Calculated properties

formula & symmetry & case & theory & remark & result \\
\hline
vacant O site near the junction of GeO2 with the (001) surface of Ge & - & 4.8 Å into the amorphous GeO2 from interface 1, at a site bonded to 2 Ge, Fermi level at the VBM of Ge, against O2 molecules & HISS & one site in one model; not checked against measurements & ΔE_f, charge state +1 4.16 eV; ΔE_f, charge state 0 3.92 eV; ΔE_f, charge state -1 5.52 eV \\
interstitial O near the interface of amorphous Al2O3 on amorphous InGaZn4O7 & - & 0.1 Å into the amorphous Al2O3 from interface 1, bonded to 2 O at charge +2, bonded to 2 Al + 3 Zn at charge -2 & TASK & one site in one model; one charge is only metastable; the glass itself may hold the carrier; the defect moves or rebonds away from this site; not converged with the cell's size; the same calculation in HSE06 missed its lab check & 0/-1 trap level above the valence band edge of amorphous InGaZn4O7 -0.14 eV \\
a-SiO2 terminated by OH at an areal density of 4.1 nm⁻² & - & band of the O-H stretch of hydrogen-bonded OH bonded to Si (mixed with the O-H stretch of weakly hydrogen-bonded OH bonded to Si; the higher in wavenumber of 2 such; one mode per cell) at the reacting site before the step O-H* + O-Si(nPr)Cl2* → (O)2Si(nPr)Cl* + HCl (earlier: Si(nPr)Cl3 binds at O-H and loses Cl as HCl), 1.5 nm² cell & r²SCAN+rVV10 & one small patch, and a learned potential made the glass & mean bond distance of the stretching bonds 0.966 Å; interatomic force constant along the bond axis, from the Cartesian Hessian 47.4 eV/Å²; H···O hydrogen bond distance 2.16 Å \\
carbon & #227 & nearest-neighbor Ge_C–S_C pair, charge -1, spin 1/2, about Cs symmetry, nucleus: S with 3 C at 1.71 to 1.97 Å and 1 Ge at 1.98 Å, part of the defect, 1.97 Å from the atom with the most spin & HSE06 & the isotropic part lacks core polarization & ³³S principal hyperfine coupling constant of smallest magnitude 93.6 MHz; ³³S principal hyperfine coupling constant of intermediate magnitude 93.7 MHz; sulfur-33 hyperfine interaction principal value of greatest magnitude 175 MHz \\